Calculated properties

[B3LYP-D4/C-PCM] intermediate in aqueous HCl cleavage of the W-N bond of WO2(OH)-NHWO2OH, a cluster model of an oxidised W nitride surface, 3 further explicit waters, etchant at 1 mol/L, its parts already together, a path on which the metal first binds the new group; at this point: with the bond whole and a new group other than water on the metal: W-N distance (bond to the leaving group) = 2.102 Å, W-Cl distance (new bond) = 2.398 Å, angle between the new bond and the bond to the leaving group = 154 degrees